Computed values

Task: estimate the HSE06 hybrid DFT result for strontium zirconium trioxide (#63).
Answer: complexity factor of the electrons in HSE06 1.5, electron mass in HSE06, in the lightest direction 0.43 mₑ, electron mass in HSE06, in the heaviest direction 2.89 mₑ, least vertical distance from the electrons' band to the next, near its edge, in HSE06 0.12 eV, assured complexity factor of the electrons in HSE06 1.5 and assured density-of-states mass of the electrons in HSE06 0.80 mₑ

Q: What does HSE06 hybrid DFT give for CaGa4O7 (#15)?
A: The complexity factor of the electrons in HSE06 is 1, the electron mass in HSE06, in the lightest direction is 0.37 mₑ, the electron mass in HSE06, in the heaviest direction is 0.39 mₑ, the least vertical distance from the electrons' band to the next, near its edge, in HSE06 is 2.85 eV, the assured complexity factor of the electrons in HSE06 is 1 and the assured density-of-states mass of the electrons in HSE06 is 0.38 mₑ.

Task: estimate the HSE06 hybrid DFT result for beta-tin(II) tetraborate.
Answer: complexity factor of the electrons in HSE06 1, electron mass in HSE06, in the lightest direction 0.60 mₑ, electron mass in HSE06, in the heaviest direction 0.72 mₑ, least vertical distance from the electrons' band to the next, near its edge, in HSE06 0.89 eV, assured complexity factor of the electrons in HSE06 1 and assured density-of-states mass of the electrons in HSE06 0.64 mₑ

Q: What does HSE06 hybrid DFT give for BaZn2O3 (Cmc21)?
A: The complexity factor of the electrons in HSE06 is 1, the electron mass in HSE06, in the lightest direction is 0.34 mₑ, the electron mass in HSE06, in the heaviest direction is 0.35 mₑ, the least vertical distance from the electrons' band to the next, near its edge, in HSE06 is 1.54 eV, the assured complexity factor of the electrons in HSE06 is 1 and the assured density-of-states mass of the electrons in HSE06 is 0.34 mₑ.

Q: What does HSE06 hybrid DFT give for RaGe2O5 (Cmce)?
A: The complexity factor of the electrons in HSE06 is 1, the electron mass in HSE06, in the lightest direction is 0.27 mₑ, the electron mass in HSE06, in the heaviest direction is 0.46 mₑ, the least vertical distance from the electrons' band to the next, near its edge, in HSE06 is 0.54 eV, the assured complexity factor of the electrons in HSE06 is 1 and the assured density-of-states mass of the electrons in HSE06 is 0.32 mₑ.

Q: What does HSE06 hybrid DFT give for magnesium zirconium trioxide (#161)?
A: The complexity factor of the electrons in HSE06 is 6.5, the electron mass in HSE06, in the lightest direction is 1.86 mₑ, the electron mass in HSE06, in the heaviest direction is 2.33 mₑ, the least vertical distance from the electrons' band to the next, near its edge, in HSE06 is 0.03 eV, the assured complexity factor of the electrons in HSE06 is 6.5 and the assured density-of-states mass of the electrons in HSE06 is 6.97 mₑ.

Task: estimate the HSE06 hybrid DFT result for pseudobrookite Sc2TiO5.
Answer: complexity factor of the electrons in HSE06 3.8, electron mass in HSE06, in the lightest direction 1.89 mₑ, electron mass in HSE06, in the heaviest direction 10.18 mₑ, least vertical distance from the electrons' band to the next, near its edge, in HSE06 0.00 eV, assured complexity factor of the electrons in HSE06 3.1 and assured density-of-states mass of the electrons in HSE06 7.25 mₑ

Q: What does HSE06 hybrid DFT give for Ag2MgGeO4 (#82)?
A: The complexity factor of the electrons in HSE06 is 1, the electron mass in HSE06, in the lightest direction is 0.34 mₑ, the electron mass in HSE06, in the heaviest direction is 0.35 mₑ, the assured complexity factor of the electrons in HSE06 is 1, the assured density-of-states mass of the electrons in HSE06 is 0.34 mₑ and the least vertical distance from the electrons' band to the next, near its edge, in HSE06, up to 5 eV is 4.69 eV.

Task: estimate the HSE06 hybrid DFT result for ordered Sc0.5Al0.5N (#33).
Answer: complexity factor of the electrons in HSE06 2.4, electron mass in HSE06, in the lightest direction 0.79 mₑ, electron mass in HSE06, in the heaviest direction 2.28 mₑ, least vertical distance from the electrons' band to the next, near its edge, in HSE06 0.30 eV, assured complexity factor of the electrons in HSE06 2.4 and assured density-of-states mass of the electrons in HSE06 2.36 mₑ

Task: estimate the HSE06 hybrid DFT result for rock-salt strontium monoxide (#225).
Answer: complexity factor of the electrons in HSE06 3.5, electron mass in HSE06, in the lightest direction 0.52 mₑ, electron mass in HSE06, in the heaviest direction 0.52 mₑ, assured complexity factor of the electrons in HSE06 3.5, assured density-of-states mass of the electrons in HSE06 1.19 mₑ and least vertical distance from the electrons' band to the next, near its edge, in HSE06, up to 5 eV 4.46 eV

Task: estimate the HSE06 hybrid DFT result for ilmenite-type zinc tin trioxide.
Answer: complexity factor of the electrons in HSE06 1, electron mass in HSE06, in the lightest direction 0.24 mₑ, electron mass in HSE06, in the heaviest direction 0.25 mₑ, assured complexity factor of the electrons in HSE06 1, assured density-of-states mass of the electrons in HSE06 0.24 mₑ and least vertical distance from the electrons' band to the next, near its edge, in HSE06, up to 5 eV 4.07 eV

Task: estimate the HSE06 hybrid DFT result for Ti3SnO8 (#71).
Answer: complexity factor of the electrons in HSE06 1.5, electron mass in HSE06, in the lightest direction 0.65 mₑ, electron mass in HSE06, in the heaviest direction 5.59 mₑ, least vertical distance from the electrons' band to the next, near its edge, in HSE06 0.18 eV, assured complexity factor of the electrons in HSE06 1.5 and assured density-of-states mass of the electrons in HSE06 1.25 mₑ

Task: estimate the HSE06 hybrid DFT result for sillenite PbBi12O20.
Answer: complexity factor of the electrons in HSE06 1.5, electron mass in HSE06, in the lightest direction 2.58 mₑ, electron mass in HSE06, in the heaviest direction 2.58 mₑ, least vertical distance from the electrons' band to the next, near its edge, in HSE06 0.09 eV, assured complexity factor of the electrons in HSE06 0.5 and assured density-of-states mass of the electrons in HSE06 2.00 mₑ

Task: estimate the HSE06 hybrid DFT result for Pr2VO4(AsO4) (#119) (remark: without spin-orbit coupling).
Answer: complexity factor of the electrons in HSE06 0.9, electron mass in HSE06, in the lightest direction 1.76 mₑ, electron mass in HSE06, in the heaviest direction 2.10 mₑ, least vertical distance from the electrons' band to the next, near its edge, in HSE06 0.38 eV, assured complexity factor of the electrons in HSE06 0.9 and assured density-of-states mass of the electrons in HSE06 1.76 mₑ

Q: What does HSE06 hybrid DFT give for Sn3WO6 (#15)?
A: The complexity factor of the electrons in HSE06 is 1.5, the electron mass in HSE06, in the lightest direction is 1.09 mₑ, the electron mass in HSE06, in the heaviest direction is 1.50 mₑ, the least vertical distance from the electrons' band to the next, near its edge, in HSE06 is 0.02 eV, the assured complexity factor of the electrons in HSE06 is 1.5 and the assured density-of-states mass of the electrons in HSE06 is 1.63 mₑ.

Q: What does HSE06 hybrid DFT give for weberite-type Ho3TaO7 (remark: without spin-orbit coupling)?
A: The complexity factor of the electrons in HSE06 is 1.1, the electron mass in HSE06, in the lightest direction is 0.77 mₑ, the electron mass in HSE06, in the heaviest direction is 3.15 mₑ, the least vertical distance from the electrons' band to the next, near its edge, in HSE06 is 0.17 eV, the assured complexity factor of the electrons in HSE06 is 1.1 and the assured density-of-states mass of the electrons in HSE06 is 1.51 mₑ.

Q: What does HSE06 hybrid DFT give for Sr2GaSbO6 (I4/m)?
A: The complexity factor of the electrons in HSE06 is 1, the electron mass in HSE06, in the lightest direction is 0.27 mₑ, the electron mass in HSE06, in the heaviest direction is 0.31 mₑ, the assured complexity factor of the electrons in HSE06 is 1, the assured density-of-states mass of the electrons in HSE06 is 0.29 mₑ and the least vertical distance from the electrons' band to the next, near its edge, in HSE06, up to 5 eV is 3.94 eV.

Task: estimate the HSE06 hybrid DFT result for Hf3GeO8 (#121).
Answer: complexity factor of the electrons in HSE06 4.1, electron mass in HSE06, in the lightest direction 1.26 mₑ, electron mass in HSE06, in the heaviest direction 1.81 mₑ, least vertical distance from the electrons' band to the next, near its edge, in HSE06 0.01 eV, assured complexity factor of the electrons in HSE06 2 and assured density-of-states mass of the electrons in HSE06 2.10 mₑ

Q: What does HSE06 hybrid DFT give for Ba4Ga6O13 (#45)?
A: The complexity factor of the electrons in HSE06 is 1, the electron mass in HSE06, in the lightest direction is 0.39 mₑ, the electron mass in HSE06, in the heaviest direction is 0.42 mₑ, the least vertical distance from the electrons' band to the next, near its edge, in HSE06 is 1.28 eV, the assured complexity factor of the electrons in HSE06 is 1 and the assured density-of-states mass of the electrons in HSE06 is 0.39 mₑ.

Task: estimate the HSE06 hybrid DFT result for HfSnO4 (#65).
Answer: complexity factor of the electrons in HSE06 1, electron mass in HSE06, in the lightest direction 0.34 mₑ, electron mass in HSE06, in the heaviest direction 0.43 mₑ, least vertical distance from the electrons' band to the next, near its edge, in HSE06 2.08 eV, assured complexity factor of the electrons in HSE06 1 and assured density-of-states mass of the electrons in HSE06 0.36 mₑ

Q: What does HSE06 hybrid DFT give for Sr2PdO3 (#71)?
A: The complexity factor of the electrons in HSE06 is 9, the electron mass in HSE06, in the lightest direction is 0.18 mₑ, the electron mass in HSE06, in the heaviest direction is 16.37 mₑ, the least vertical distance from the electrons' band to the next, near its edge, in HSE06 is 2.57 eV, the assured complexity factor of the electrons in HSE06 is 6.3 and the assured density-of-states mass of the electrons in HSE06 is 1.69 mₑ.

Q: What does HSE06 hybrid DFT give for Sr3CdO4 (#221)?
A: The complexity factor of the electrons in HSE06 is 1, the electron mass in HSE06, in the lightest direction is 0.24 mₑ, the electron mass in HSE06, in the heaviest direction is 0.24 mₑ, the assured complexity factor of the electrons in HSE06 is 1, the assured density-of-states mass of the electrons in HSE06 is 0.24 mₑ and the least vertical distance from the electrons' band to the next, near its edge, in HSE06, up to 5 eV is 3.46 eV.

Q: What does HSE06 hybrid DFT give for Bi3NbO7 (#20)?
A: The complexity factor of the electrons in HSE06 is 0.9, the electron mass in HSE06, in the lightest direction is 0.74 mₑ, the electron mass in HSE06, in the heaviest direction is 0.82 mₑ, the least vertical distance from the electrons' band to the next, near its edge, in HSE06 is 0.17 eV, the assured complexity factor of the electrons in HSE06 is 0.8 and the assured density-of-states mass of the electrons in HSE06 is 0.66 mₑ.

Task: estimate the HSE06 hybrid DFT result for Sr3Sn2O7 (#63).
Answer: complexity factor of the electrons in HSE06 1, electron mass in HSE06, in the lightest direction 0.34 mₑ, electron mass in HSE06, in the heaviest direction 0.63 mₑ, least vertical distance from the electrons' band to the next, near its edge, in HSE06 1.77 eV, assured complexity factor of the electrons in HSE06 1 and assured density-of-states mass of the electrons in HSE06 0.41 mₑ

Q: What does HSE06 hybrid DFT give for Sr3La4O9 (#9)?
A: The complexity factor of the electrons in HSE06 is 1, the electron mass in HSE06, in the lightest direction is 1.80 mₑ, the electron mass in HSE06, in the heaviest direction is 2.46 mₑ, the least vertical distance from the electrons' band to the next, near its edge, in HSE06 is 0.05 eV, the assured complexity factor of the electrons in HSE06 is 1 and the assured density-of-states mass of the electrons in HSE06 is 2.03 mₑ.

Q: What does HSE06 hybrid DFT give for BiMgO3 (#146)?
A: The complexity factor of the electrons in HSE06 is 1, the electron mass in HSE06, in the lightest direction is 0.81 mₑ, the electron mass in HSE06, in the heaviest direction is 1.30 mₑ, the least vertical distance from the electrons' band to the next, near its edge, in HSE06 is 2.21 eV, the assured complexity factor of the electrons in HSE06 is 1 and the assured density-of-states mass of the electrons in HSE06 is 1.08 mₑ.

Task: estimate the HSE06 hybrid DFT result for double perovskite barium indium tantalate.
Answer: complexity factor of the electrons in HSE06 2.5, electron mass in HSE06, in the lightest direction 3.15 mₑ, electron mass in HSE06, in the heaviest direction 3.15 mₑ, least vertical distance from the electrons' band to the next, near its edge, in HSE06 0.00 eV, assured complexity factor of the electrons in HSE06 2 and assured density-of-states mass of the electrons in HSE06 4.13 mₑ

Q: What does HSE06 hybrid DFT give for Sr2ScGaO5 (Ima2)?
A: The complexity factor of the electrons in HSE06 is 1, the electron mass in HSE06, in the lightest direction is 0.40 mₑ, the electron mass in HSE06, in the heaviest direction is 0.54 mₑ, the least vertical distance from the electrons' band to the next, near its edge, in HSE06 is 1.09 eV, the assured complexity factor of the electrons in HSE06 is 1 and the assured density-of-states mass of the electrons in HSE06 is 0.46 mₑ.

Task: estimate the HSE06 hybrid DFT result for n = 2 Ruddlesden–Popper Sr3Ti2O7.
Answer: complexity factor of the electrons in HSE06 3.4, electron mass in HSE06, in the lightest direction 0.42 mₑ, least vertical distance from the electrons' band to the next, near its edge, in HSE06 0.07 eV, assured complexity factor of the electrons in HSE06 3.4, assured density-of-states mass of the electrons in HSE06 1.41 mₑ and least vertical distance from the electrons' band to the next, near its edge, in HSE06, up to 5 eV 0.07 eV

Task: estimate the HSE06 hybrid DFT result for Pb3Mg2O8 (#186).
Answer: complexity factor of the electrons in HSE06 1, electron mass in HSE06, in the lightest direction 0.26 mₑ, electron mass in HSE06, in the heaviest direction 0.31 mₑ, least vertical distance from the electrons' band to the next, near its edge, in HSE06 1.6 eV, assured complexity factor of the electrons in HSE06 1 and assured density-of-states mass of the electrons in HSE06 0.27 mₑ